Calculated properties

PBEsol on HSE06 geometries run on hafnia (space group Pca21), (Y_Hf–H_i) defect complex, charge -1, spin 1/2, about C1 symmetry, nucleus: O with 2 Hf at 2.01 to 2.04 Å and 1 Y at 2.29 Å, 2.37 Å from the atom with the most spin (remark: this charge is never the stable one; the electron may be partly the host's own) finished: ¹⁷O isotropic hyperfine coupling constant = -11.1 MHz, ¹⁷O anisotropic hfi parameter (A∥ − a)/2 = -6.67 MHz, oxygen-17 quadrupole coupling constant (QCC) = 0.96 MHz, spin-up minus spin-down electron count in the atom's Voronoi cell = 0.044 electrons